Relaxed structures from a DFT study of interstitial Na at the C core of the Frank partial of vacancy type in SiC (P63mc)

They can include metastable forms and reference structures, such as a clean host or a free molecule. Learned potentials proposed many of the starting structures, and made any amorphous part.

The defect in the dipole's cell (C360NaSi360, charge +1), relaxed in r2SCAN:
721
Lattice="15.9459 -19.0004 0.0069 16.0182 19.0004 0.1043 0 0 12.3107" pbc="T T T"
C 17.713 -11.619 0.032
Si 15.999 -5.932 0.04
Si 12.585 -3.356 0.039
C 3.549 2.278 0.017
Si 5.343 3.018 0.049
C 5.345 4.951 0.046
Si 21.259 -10.855 0.051
C 21.257 -8.975 0.051
C 19.491 -6.536 0.054
Si 21.246 -5.857 0.06
C 16.052 -4.063 0.06
C 21.264 -3.993 0.074
Si 17.814 -3.436 0.075
C 17.893 -1.565 0.106
C 12.755 -1.532 0.077
Si 11.064 -0.883 0.068
Si 16.157 -0.939 0.096
Si 21.368 -0.913 0.123
C 11.141 0.912 0.088
C 16.132 0.926 0.12
Si 9.36 1.094 0.055
Si 14.398 1.544 0.103
C 8.982 2.895 0.065
C 14.288 3.404 0.091
C 19.487 3.419 0.119
Si 10.738 3.757 0.077
Si 21.243 3.984 0.123
Si 16.029 4.053 0.1
C 10.686 5.609 0.071
Si 7.099 5.778 0.056
C 21.271 5.844 0.092
C 16.006 5.927 0.088
Si 12.457 6.376 0.077
Si 17.767 6.568 0.091
C 7.122 7.677 0.053
C 12.469 8.253 0.071
Si 10.661 8.685 0.063
Si 19.54 1.549 0.176
C 21.275 0.916 0.269
C 7.452 -0.504 0.866
C 25.259 0.46 1.347
C 8.05 -3.455 1.448
C 16.756 -16.74 1.53
C 13.226 -14.042 1.52
Si 15.022 -13.485 1.54
C 9.732 -11.117 1.518
Si 13.288 -10.833 1.539
C 13.278 -8.943 1.545
C 7.956 -8.42 1.499
Si 11.531 -8.175 1.527
C 11.547 -6.295 1.528
C 6.186 -5.709 1.498
Si 8.036 -5.357 1.452
Si 9.871 -3.075 1.537
C 2.64 -2.887 1.495
Si 4.468 -2.271 1.478
Si 24.235 -1.104 1.529
C 8.848 -0.048 1.455
Si 0.746 0.335 1.502
Si 27.179 0.527 1.495
Si 2.629 2.909 1.549
C 18.598 -14.171 1.566
Si 20.377 -13.457 1.586
C 15.042 -11.569 1.553
C 20.391 -11.545 1.589
Si 18.6 -10.972 1.576
C 18.601 -9.079 1.579
C 23.93 -8.737 1.594
Si 16.835 -8.451 1.569
Si 22.124 -8.291 1.592
C 16.857 -6.564 1.579
C 22.127 -6.427 1.598
Si 18.622 -5.931 1.593
Si 13.365 -5.85 1.558
Si 23.875 -5.705 1.591
C 18.662 -4.06 1.611
C 13.426 -4 1.579
C 23.853 -3.886 1.587
Si 15.209 -3.425 1.6
Si 20.41 -3.4 1.619
Si 25.506 -2.975 1.587
C 29.112 -2.935 1.577
C 15.306 -1.561 1.632
C 10.021 -1.213 1.585
Si 13.585 -0.928 1.625
C 4.41 -0.312 1.55
C 30.869 -0.304 1.583
Si 11.848 1.498 1.645
C 6.274 2.434 1.587
C 27.357 2.515 1.578
Si 29.176 3.024 1.604
Si 8.01 3.34 1.598
C 11.671 3.313 1.626
C 16.891 3.436 1.642
Si 23.871 3.791 1.571
Si 13.407 3.986 1.629
C 8.014 5.239 1.597
C 23.928 5.636 1.586
C 13.367 5.837 1.619
C 18.636 5.928 1.634
Si 25.75 5.987 1.606
Si 9.769 6.105 1.607
Si 15.123 6.534 1.624
Si 20.411 6.499 1.628
C 9.796 7.986 1.602
Si 7.981 8.388 1.594
C 15.124 8.421 1.615
C 20.416 8.382 1.614
Si 23.995 8.692 1.606
Si 13.33 8.941 1.609
Si 18.654 9.069 1.613
C 13.324 10.841 1.598
C 18.644 10.971 1.601
Si 11.515 11.3 1.592
Si 22.212 11.369 1.608
Si 16.86 11.634 1.601
C 11.503 13.214 1.584
C 16.849 13.559 1.592
Si 13.222 14.088 1.583
Si 18.639 14.185 1.588
Si 14.968 16.757 1.581
C 20.504 -1.542 1.655
Si 18.747 -0.937 1.651
C 13.582 0.916 1.651
C 18.699 0.927 1.702
Si 16.963 1.56 1.665
C 22.086 3.356 1.668
Si 18.637 4.052 1.653
Si 6.153 0.479 1.813
Si 22.166 1.512 1.848
Si 24.475 1.27 2.83
C 14.026 -16.692 3.04
Si 8.873 -7.922 3.043
C 8.876 -6.042 3.029
Si 5.26 -5.104 3.043
Si 7.088 -3.418 2.98
C 5.324 -3.041 3.03
Na 7.994 -1.307 3.014
C 1.662 -0.314 3.047
Si 15.853 -16.089 3.066
C 15.902 -14.165 3.081
Si 17.697 -13.536 3.102
Si 12.377 -13.308 3.059
C 17.714 -11.62 3.111
C 12.386 -11.398 3.075
Si 15.941 -10.965 3.097
Si 21.26 -10.859 3.131
Si 10.644 -10.599 3.06
C 15.944 -9.072 3.103
C 21.258 -8.977 3.129
C 10.62 -8.714 3.063
Si 14.19 -8.377 3.089
Si 19.478 -8.421 3.122
Si 24.804 -8.034 3.133
C 14.216 -6.5 3.098
C 19.492 -6.537 3.131
C 24.808 -6.165 3.13
Si 15.999 -5.933 3.118
Si 21.246 -5.857 3.138
Si 10.699 -5.624 3.066
Si 26.529 -5.267 3.129
C 16.052 -4.063 3.137
C 10.752 -3.754 3.081
Si 12.588 -3.362 3.117
Si 23.001 -3.313 3.124
C 26.5 -3.339 3.125
Si 28.16 -2.334 3.11
C 23.164 -1.417 3.098
C 28.052 -0.273 3.06
Si 3.469 0.328 3.074
Si 29.943 0.356 3.114
Si 9.187 1.032 3.136
C 3.548 2.271 3.092
C 8.957 2.872 3.142
Si 5.343 3.026 3.122
C 24.69 3.087 3.092
Si 26.536 3.316 3.123
C 5.348 4.947 3.124
C 26.596 5.236 3.145
C 10.678 5.603 3.149
Si 7.104 5.771 3.137
Si 23.07 6.312 3.135
C 7.124 7.672 3.133
C 23.075 8.185 3.144
C 12.468 8.251 3.148
Si 10.66 8.684 3.141
C 10.668 10.564 3.132
C 21.304 10.823 3.149
C 15.979 10.981 3.143
Si 19.524 11.549 3.148
Si 14.178 11.552 3.136
C 14.154 13.493 3.125
C 19.494 13.475 3.141
Si 15.931 14.19 3.131
C 15.903 16.118 3.125
Si 17.719 16.759 3.136
C 21.264 -3.993 3.152
Si 17.814 -3.437 3.152
C 17.892 -1.565 3.183
C 12.718 -1.531 3.156
Si 11.014 -0.902 3.152
Si 16.156 -0.938 3.173
Si 21.368 -0.913 3.201
C 11.004 0.888 3.172
C 16.133 0.927 3.2
Si 14.399 1.544 3.185
C 14.289 3.404 3.17
C 19.487 3.419 3.197
Si 10.723 3.748 3.156
Si 21.243 3.983 3.201
Si 16.029 4.054 3.178
C 21.27 5.844 3.171
C 16.006 5.927 3.167
Si 12.453 6.373 3.155
Si 17.767 6.567 3.17
C 17.769 8.461 3.158
Si 21.319 8.93 3.153
Si 15.992 9.076 3.153
C 21.275 0.916 3.346
Si 19.541 1.549 3.254
Si 6.152 0.401 4.392
C 25.259 0.46 4.424
C 8.048 -3.525 4.532
C 16.76 -16.742 4.609
C 18.6 -14.175 4.644
C 13.226 -14.042 4.598
Si 15.022 -13.486 4.618
C 15.042 -11.57 4.631
C 9.732 -11.12 4.597
Si 13.289 -10.835 4.618
C 13.279 -8.945 4.624
Si 16.836 -8.452 4.647
C 7.954 -8.43 4.585
Si 11.533 -8.18 4.607
C 11.551 -6.301 4.61
Si 13.367 -5.853 4.636
C 6.178 -5.732 4.585
Si 8.03 -5.403 4.596
Si 9.876 -3.114 4.624
C 2.631 -2.898 4.569
Si 4.453 -2.292 4.591
Si 24.235 -1.104 4.607
C 4.398 -0.338 4.601
Si 0.756 0.334 4.588
Si 27.18 0.527 4.572
Si 2.634 2.904 4.628
Si 23.871 3.791 4.649
Si 20.381 -13.468 4.669
C 20.392 -11.552 4.668
Si 18.601 -10.975 4.653
C 18.602 -9.081 4.657
C 23.93 -8.739 4.672
Si 22.125 -8.292 4.67
C 16.857 -6.565 4.657
C 22.128 -6.427 4.675
Si 18.622 -5.931 4.671
Si 23.875 -5.705 4.669
C 18.661 -4.06 4.688
C 13.43 -4.003 4.655
C 23.853 -3.886 4.665
Si 15.21 -3.426 4.676
Si 20.41 -3.401 4.696
Si 25.506 -2.975 4.665
C 29.112 -2.935 4.656
C 15.301 -1.56 4.703
C 20.504 -1.542 4.732
C 9.999 -1.258 4.711
Si 13.577 -0.93 4.697
Si 18.747 -0.937 4.728
C 30.874 -0.304 4.664
C 13.558 0.914 4.71
Si 11.813 1.489 4.709
Si 16.964 1.56 4.742
C 6.284 2.386 4.657
C 27.357 2.515 4.656
Si 29.176 3.024 4.682
Si 8.008 3.314 4.684
C 11.662 3.305 4.696
C 16.891 3.436 4.72
C 22.086 3.356 4.746
Si 13.401 3.982 4.704
Si 18.637 4.052 4.731
C 8.017 5.222 4.679
C 23.928 5.636 4.665
C 13.363 5.834 4.697
C 18.635 5.928 4.712
Si 25.75 5.986 4.685
Si 9.767 6.099 4.687
Si 15.121 6.532 4.702
Si 20.411 6.498 4.709
C 9.796 7.982 4.681
Si 7.982 8.386 4.672
C 15.123 8.42 4.694
C 20.416 8.38 4.698
Si 23.994 8.686 4.689
Si 13.329 8.94 4.687
Si 18.654 9.066 4.699
C 13.324 10.84 4.677
C 18.642 10.967 4.694
Si 11.515 11.299 4.67
Si 22.205 11.356 4.694
Si 16.858 11.631 4.684
C 11.503 13.214 4.662
C 16.844 13.555 4.675
Si 13.222 14.088 4.662
Si 18.632 14.177 4.69
Si 14.969 16.757 4.661
C 18.7 0.927 4.78
C 8.779 -0.198 4.858
Si 22.167 1.512 4.926
C 7.416 -0.739 5.18
Si 7.214 -2.504 5.948
Si 24.476 1.27 5.907
C 14.026 -16.691 6.117
Si 15.853 -16.089 6.143
Si 12.377 -13.308 6.137
Si 10.643 -10.597 6.14
C 10.619 -8.712 6.144
Si 8.87 -7.921 6.132
C 8.881 -6.045 6.126
Si 5.332 -4.946 6.123
C 5.373 -2.983 6.098
C 1.695 -0.311 6.129
C 28.051 -0.273 6.137
C 15.901 -14.165 6.158
Si 17.696 -13.537 6.178
C 17.713 -11.621 6.187
C 12.386 -11.397 6.153
Si 15.94 -10.965 6.174
Si 21.261 -10.859 6.206
C 15.944 -9.072 6.181
C 21.259 -8.977 6.205
Si 14.19 -8.376 6.168
Si 19.479 -8.421 6.199
Si 24.805 -8.034 6.211
C 14.216 -6.5 6.177
C 19.492 -6.537 6.209
C 24.809 -6.165 6.208
Si 15.999 -5.932 6.196
Si 21.246 -5.857 6.215
Si 10.702 -5.629 6.152
Si 26.529 -5.267 6.207
C 16.052 -4.063 6.215
C 21.264 -3.994 6.229
C 10.755 -3.768 6.162
Si 12.59 -3.367 6.194
Si 17.813 -3.437 6.23
Si 23.001 -3.313 6.201
C 26.5 -3.339 6.203
Si 28.16 -2.334 6.188
C 12.738 -1.539 6.234
C 23.165 -1.417 6.175
Si 11.04 -0.911 6.235
Si 16.153 -0.939 6.248
Si 3.534 0.333 6.159
Si 29.942 0.356 6.191
C 3.56 2.265 6.169
C 8.96 2.844 6.233
Si 5.362 2.97 6.199
C 24.69 3.087 6.17
Si 26.536 3.316 6.201
C 14.286 3.402 6.244
Si 10.721 3.739 6.235
C 5.355 4.92 6.2
C 26.596 5.236 6.223
C 10.678 5.596 6.227
Si 7.103 5.763 6.214
C 16.004 5.926 6.244
Si 23.07 6.313 6.216
Si 12.452 6.371 6.233
Si 17.766 6.567 6.249
C 7.123 7.668 6.209
C 12.468 8.249 6.226
C 23.075 8.185 6.227
C 17.767 8.46 6.239
Si 10.66 8.683 6.219
Si 21.321 8.936 6.237
Si 15.991 9.076 6.233
C 10.668 10.564 6.209
C 21.307 10.828 6.235
C 15.979 10.981 6.224
Si 14.178 11.552 6.215
Si 19.545 11.583 6.228
C 14.154 13.494 6.204
C 19.545 13.512 6.218
Si 15.932 14.191 6.212
C 15.906 16.121 6.203
Si 17.726 16.763 6.217
C 17.89 -1.564 6.258
Si 21.369 -0.913 6.278
C 11.051 0.885 6.256
C 16.125 0.926 6.27
Si 9.246 1.002 6.316
Si 14.387 1.542 6.253
Si 19.543 1.55 6.331
C 19.488 3.419 6.274
Si 21.244 3.984 6.28
Si 16.027 4.052 6.254
C 21.27 5.844 6.25
C 21.277 0.916 6.424
C 8.061 -3.407 7.522
C 25.259 0.46 7.502
Si 8.009 -5.279 7.622
C 2.644 -2.883 7.646
Si 27.18 0.527 7.65
C 16.76 -16.741 7.683
C 18.6 -14.174 7.718
C 13.226 -14.041 7.676
Si 15.022 -13.485 7.695
Si 20.38 -13.464 7.733
C 15.041 -11.569 7.709
C 20.392 -11.549 7.739
C 9.73 -11.115 7.676
Si 18.6 -10.974 7.729
Si 13.288 -10.833 7.696
C 18.602 -9.08 7.734
C 13.278 -8.943 7.702
C 23.93 -8.738 7.748
Si 16.836 -8.451 7.724
C 7.95 -8.417 7.667
Si 22.125 -8.291 7.747
Si 11.531 -8.175 7.689
C 16.857 -6.565 7.735
C 11.549 -6.296 7.694
Si 13.365 -5.851 7.717
Si 18.622 -5.931 7.748
C 6.188 -5.684 7.653
Si 23.875 -5.705 7.746
C 13.428 -4.002 7.736
C 23.853 -3.886 7.742
Si 9.872 -3.072 7.692
Si 25.506 -2.975 7.742
C 29.113 -2.934 7.733
Si 4.477 -2.268 7.652
Si 24.235 -1.104 7.684
C 4.433 -0.316 7.717
C 30.873 -0.303 7.737
Si 0.755 0.335 7.656
C 27.357 2.516 7.734
Si 2.634 2.906 7.701
Si 23.871 3.791 7.727
C 23.928 5.636 7.744
Si 7.982 8.387 7.747
Si 11.515 11.3 7.748
C 11.503 13.214 7.74
Si 13.223 14.089 7.74
Si 14.97 16.758 7.739
C 22.127 -6.427 7.753
C 18.661 -4.06 7.765
Si 15.209 -3.426 7.755
Si 20.41 -3.401 7.774
C 15.307 -1.561 7.783
C 20.504 -1.542 7.809
C 10.055 -1.236 7.785
Si 13.585 -0.93 7.778
Si 18.747 -0.937 7.803
C 8.85 -0.198 7.834
C 13.574 0.914 7.793
Si 11.834 1.49 7.793
Si 16.965 1.56 7.814
C 6.294 2.402 7.756
Si 29.176 3.024 7.759
Si 8.016 3.322 7.769
C 11.668 3.306 7.773
C 16.892 3.436 7.795
C 22.086 3.356 7.824
Si 13.404 3.983 7.78
Si 18.638 4.052 7.808
C 8.018 5.226 7.757
C 13.365 5.834 7.774
C 18.636 5.929 7.79
Si 25.749 5.989 7.764
Si 9.769 6.099 7.764
Si 15.121 6.533 7.78
Si 20.411 6.501 7.788
C 9.796 7.982 7.758
C 15.123 8.42 7.772
C 20.416 8.385 7.778
Si 23.993 8.698 7.77
Si 13.329 8.939 7.765
Si 18.656 9.077 7.776
C 13.324 10.84 7.754
C 18.65 10.98 7.768
Si 22.212 11.401 7.769
Si 16.865 11.637 7.761
C 16.855 13.562 7.751
Si 18.653 14.188 7.758
C 18.7 0.927 7.854
Si 22.167 1.512 8.004
C 7.514 -0.72 8.05
Si 6.122 0.49 8.179
Si 7.259 -2.541 8.988
Si 24.475 1.27 8.985
C 14.027 -16.691 9.194
Si 15.854 -16.089 9.22
C 15.902 -14.164 9.235
Si 12.376 -13.305 9.215
C 12.383 -11.393 9.23
Si 10.638 -10.587 9.217
C 10.61 -8.698 9.221
Si 14.19 -8.375 9.246
Si 8.86 -7.874 9.201
C 8.857 -5.976 9.184
Si 10.688 -5.6 9.226
Si 5.343 -4.926 9.191
C 10.75 -3.739 9.242
C 5.395 -2.955 9.169
C 1.664 -0.31 9.203
C 28.052 -0.273 9.215
Si 3.472 0.334 9.242
C 3.55 2.279 9.247
C 24.691 3.087 9.247
Si 17.697 -13.536 9.255
C 17.714 -11.62 9.264
Si 15.941 -10.965 9.252
Si 21.259 -10.858 9.282
C 15.944 -9.072 9.258
C 21.257 -8.976 9.283
Si 19.478 -8.42 9.277
Si 24.804 -8.034 9.288
C 14.217 -6.499 9.255
C 19.491 -6.536 9.287
C 24.808 -6.165 9.285
Si 15.999 -5.932 9.274
Si 21.246 -5.857 9.293
Si 26.528 -5.266 9.285
C 16.052 -4.063 9.293
C 21.264 -3.993 9.307
Si 12.585 -3.358 9.274
Si 17.814 -3.437 9.307
Si 23.001 -3.313 9.279
C 26.5 -3.338 9.28
Si 28.16 -2.334 9.266
C 17.895 -1.565 9.336
C 12.747 -1.532 9.317
C 23.164 -1.417 9.253
Si 11.05 -0.896 9.322
Si 16.16 -0.939 9.325
Si 29.944 0.357 9.267
C 11.05 0.898 9.335
C 16.14 0.926 9.346
Si 14.409 1.544 9.326
C 8.961 2.844 9.308
Si 5.343 3.043 9.283
Si 26.536 3.317 9.278
C 14.292 3.404 9.32
Si 10.725 3.737 9.311
Si 16.031 4.054 9.331
C 5.345 4.958 9.273
C 26.596 5.237 9.301
C 10.679 5.597 9.304
Si 7.103 5.778 9.288
C 21.27 5.844 9.327
C 16.007 5.928 9.321
Si 23.069 6.316 9.293
Si 12.453 6.371 9.311
Si 17.768 6.57 9.325
C 7.123 7.676 9.285
C 12.467 8.25 9.304
C 23.073 8.188 9.304
C 17.769 8.465 9.315
Si 10.66 8.684 9.296
Si 21.323 8.95 9.312
Si 15.992 9.079 9.309
C 10.668 10.564 9.287
C 21.313 10.846 9.309
C 15.981 10.984 9.3
Si 14.18 11.553 9.292
Si 19.551 11.596 9.304
C 14.156 13.495 9.281
C 19.554 13.525 9.296
Si 15.937 14.193 9.287
C 15.907 16.121 9.28
Si 17.728 16.764 9.292
Si 21.367 -0.913 9.356
Si 9.23 0.988 9.393
Si 19.54 1.549 9.408
C 19.487 3.419 9.352
Si 21.243 3.984 9.357
C 21.275 0.915 9.501
Si 6.124 0.516 10.597
C 25.259 0.46 10.579
C 7.95 -8.408 10.734
C 6.192 -5.662 10.734
Si 8.001 -5.213 10.702
C 8.038 -3.3 10.666
C 2.648 -2.879 10.722
Si 4.484 -2.252 10.728
Si 0.75 0.336 10.741
Si 27.18 0.527 10.727
C 16.758 -16.74 10.763
C 18.599 -14.17 10.798
C 13.226 -14.041 10.753
Si 15.022 -13.485 10.773
Si 20.377 -13.456 10.82
C 15.041 -11.568 10.786
C 20.391 -11.544 10.82
C 9.73 -11.113 10.752
Si 18.6 -10.972 10.807
Si 13.287 -10.831 10.772
C 18.601 -9.078 10.812
C 13.277 -8.941 10.779
C 23.93 -8.736 10.827
Si 16.835 -8.45 10.802
Si 22.124 -8.291 10.824
Si 11.53 -8.17 10.761
C 16.857 -6.564 10.813
C 22.127 -6.426 10.831
C 11.547 -6.291 10.763
Si 18.622 -5.93 10.826
Si 13.364 -5.848 10.791
Si 23.874 -5.705 10.824
C 18.661 -4.06 10.844
C 13.427 -4 10.813
C 23.853 -3.886 10.82
Si 15.21 -3.425 10.833
Si 9.857 -3.026 10.771
Si 25.505 -2.975 10.82
C 29.113 -2.934 10.81
Si 24.235 -1.104 10.762
C 4.388 -0.304 10.786
C 30.871 -0.303 10.818
C 6.27 2.464 10.833
C 27.357 2.516 10.811
Si 2.63 2.91 10.784
Si 29.176 3.025 10.836
Si 8.011 3.343 10.838
C 11.678 3.315 10.849
Si 23.871 3.792 10.804
C 8.015 5.241 10.83
C 23.928 5.637 10.82
Si 25.749 5.99 10.84
Si 9.77 6.104 10.84
C 9.796 7.985 10.835
Si 7.982 8.389 10.825
C 15.124 8.422 10.848
Si 23.993 8.703 10.84
Si 13.33 8.941 10.841
C 13.324 10.841 10.831
C 18.652 10.984 10.843
Si 11.515 11.3 10.825
Si 22.217 11.416 10.843
Si 16.866 11.639 10.837
C 11.503 13.215 10.817
C 16.858 13.564 10.829
Si 13.223 14.089 10.816
Si 18.657 14.194 10.831
Si 14.97 16.758 10.815
Si 20.41 -3.4 10.852
C 15.316 -1.562 10.86
C 20.504 -1.542 10.888
C 10.041 -1.192 10.865
Si 13.599 -0.927 10.852
Si 18.747 -0.937 10.883
C 13.602 0.916 10.859
C 18.699 0.926 10.935
Si 11.873 1.502 10.853
Si 16.964 1.559 10.895
C 16.891 3.436 10.875
C 22.086 3.356 10.901
Si 13.411 3.988 10.857
Si 18.637 4.052 10.886
C 13.369 5.838 10.852
C 18.637 5.929 10.867
Si 15.124 6.535 10.857
Si 20.411 6.502 10.863
C 20.416 8.387 10.85
Si 18.657 9.08 10.851
C 8.843 -0.072 10.951
Si 22.166 1.511 11.081
C 7.443 -0.492 11.494
Si 24.475 1.27 12.063
C 8.871 -6.001 12.235
Si 7.209 -2.33 12.202
C 14.025 -16.691 12.272
Si 15.852 -16.088 12.298
C 15.901 -14.164 12.313
Si 17.696 -13.534 12.334
Si 12.377 -13.306 12.292
C 12.385 -11.394 12.307
Si 15.94 -10.964 12.329
Si 10.641 -10.591 12.292
C 15.943 -9.071 12.336
C 10.614 -8.703 12.295
Si 14.189 -8.375 12.322
Si 8.867 -7.894 12.265
C 14.215 -6.499 12.331
Si 10.697 -5.605 12.294
Si 5.347 -4.908 12.262
C 10.742 -3.741 12.313
C 5.384 -2.941 12.263
Si 28.159 -2.334 12.343
C 23.164 -1.417 12.331
C 1.677 -0.307 12.285
C 28.05 -0.273 12.293
Si 3.505 0.341 12.318
Si 29.94 0.356 12.345
C 24.69 3.087 12.324
Si 19.478 -8.419 12.355
Si 24.804 -8.034 12.366
C 24.808 -6.164 12.363
Si 26.528 -5.267 12.362
Si 23.001 -3.313 12.357
C 26.499 -3.338 12.358
Si 26.536 3.316 12.355
C 26.596 5.237 12.377
Si 23.07 6.315 12.368
C 23.074 8.188 12.377
C 17.768 8.462 12.388
Si 21.322 8.944 12.384
Si 15.992 9.078 12.385
C 10.668 10.565 12.364
C 21.312 10.84 12.378
C 15.979 10.983 12.375
Si 14.179 11.553 12.368
Si 19.551 11.595 12.379
C 14.155 13.495 12.357
C 19.558 13.528 12.376
Si 15.934 14.193 12.361
C 15.908 16.122 12.357
Si 17.729 16.768 12.367
